## amorphous InGaZnO_x (In/Ga/Zn molar ratio 2/2/1), 28 In atoms, quenched structure 2, no defects
LAK on r²SCAN geometries results
remark: such values missed their lab check, which had only other elements; a learned potential made the glass
mean size of the quadrupole coupling C_Q of ¹¹⁵In (over all): 205 MHz
mean size of the quadrupole coupling C_Q of ¹¹⁵In (over the 14 bonded to 5 O): 210 MHz
mean size of the quadrupole coupling C_Q of ¹¹⁵In (over the 11 bonded to 6 O): 189 MHz

## amorphous In-Ga-Zn oxide (In:Ga:Zn = 4:2:3), 32 In atoms, defect-free, quenched sample 4
r2SCAN meta-GGA results
remark: such values missed their lab check, which had only other elements; a learned potential made the glass
mean size of the quadrupole coupling C_Q of ¹¹⁵In (over all): 209 MHz
mean size of the quadrupole coupling C_Q of ¹¹⁵In (over the 14 bonded to 5 O): 223 MHz
mean size of the quadrupole coupling C_Q of ¹¹⁵In (over the 17 bonded to 6 O): 198 MHz

## amorphous InGaZnO₄ generated with a cooling rate of 270 K/ps, 24 In atoms, quenched structure 8, no defects
LAK on r²SCAN geometries results
remark: such values missed their lab check, which had only other elements; a learned potential made the glass
mean size of the quadrupole coupling C_Q of ¹¹⁵In (over all): 198 MHz
mean size of the quadrupole coupling C_Q of ¹¹⁵In (over the 15 bonded to 5 O): 209 MHz
mean size of the quadrupole coupling C_Q of ¹¹⁵In (over the 9 bonded to 6 O): 178 MHz

## non-crystalline In-Zn oxide of metal composition In:Zn = 1:3, 18 In atoms, quenched structure 1, no defects
LAK on r²SCAN geometries results
remark: such values missed their lab check, which had only other elements; a learned potential made the glass
mean size of the quadrupole coupling C_Q of ¹¹⁵In (over all): 198 MHz
mean size of the quadrupole coupling C_Q of ¹¹⁵In (over the 8 bonded to 5 O): 212 MHz
mean size of the quadrupole coupling C_Q of ¹¹⁵In (over the 9 bonded to 6 O): 192 MHz

## amorphous In-Ga-Zn oxide (In:Ga:Zn = 5:1:6), 30 In atoms, defect-free, quenched sample 1
HSE06 on r²SCAN geometries results
remark: such values missed their lab check, which had only other elements; a learned potential made the glass
mean size of the quadrupole coupling C_Q of ¹¹⁵In (over all): 214 MHz
mean size of the quadrupole coupling C_Q of ¹¹⁵In (over the 13 bonded to 5 O): 241 MHz
mean size of the quadrupole coupling C_Q of ¹¹⁵In (over the 15 bonded to 6 O): 181 MHz

## non-crystalline In-Ga oxide of metal composition In:Ga = 3:1, defectless
LAK on r²SCAN geometries results
remark: such values missed their lab check, which had only other elements; a learned potential made the glass
mean size of the quadrupole coupling C_Q of ¹¹⁵In (mean over 4 quenched samples): 205 MHz
mean size of the quadrupole coupling C_Q of ¹¹⁵In (lowest of 4 quenched samples): 193 MHz
mean size of the quadrupole coupling C_Q of ¹¹⁵In (highest of 4 quenched samples): 217 MHz
scatter (1σ) of the mean size of the quadrupole coupling C_Q of ¹¹⁵In (over 4 quenched samples): 12 MHz

## amorphous InGaZnO_x (In/Ga/Zn molar ratio 1/1/4), 12 In atoms, quenched structure 1, no defects
r²SCAN with semicore states results
remark: such values missed their lab check, which had only other elements; a learned potential made the glass
mean size of the quadrupole coupling C_Q of ¹¹⁵In (over all): 217 MHz
mean size of the quadrupole coupling C_Q of ¹¹⁵In (over the 9 bonded to 5 O): 226 MHz

## amorphous InGaZnO_x (In/Ga/Zn molar ratio 3/1/2), defectless
r2SCAN meta-GGA results
remark: such values missed their lab check, which had only other elements; a learned potential made the glass
mean size of the quadrupole coupling C_Q of ¹¹⁵In (mean over 7 quenched samples): 207 MHz
mean size of the quadrupole coupling C_Q of ¹¹⁵In (lowest of 7 quenched samples): 193 MHz
mean size of the quadrupole coupling C_Q of ¹¹⁵In (highest of 7 quenched samples): 220 MHz
scatter (1σ) of the mean size of the quadrupole coupling C_Q of ¹¹⁵In (over 7 quenched samples): 11 MHz